Formula, Symmetry, Functional, Mass per unit volume [g/cm³], Decomposition energy (negative if stable) [meV per atom], Cohesive energy per atom [eV atom⁻¹]
GeSb2Se5, Pnma, r²SCAN+rVV10, 5.19, 12, 3.18